DFT results

Task: estimate the DFT-r2SCAN result for NiSi (nickel monosilicide) in Pmmn, #59.
Answer: one-dimensional rms displacement of Ni atoms at 0 K 0.041 Å and one-dimensional rms displacement of Si atoms at 0 K 0.047 Å